Simulation summary

[HISS] As_2O≡Ga• centre near the interface of Al2O3 on cation-terminated In0.5Ga0.5As(001), 0.5 Å into the In0.5Ga0.5As from interface 1, the upper cation-terminated (001) face of In0.5Ga0.5As against Al2O3, total charge +1, reaction: Ga-H + H in a bond of the channel → bare Ga + H2 (remark: one path at one site in one model; the bonds that change differ from those named; the reactants have a lower arrangement; not checked against measurements): energy of the reaction's starting state measured from an isolated uncharged dangling bond, H2 in vacuum and a hole at the In0.5Ga0.5As valence-band top = -0.82 eV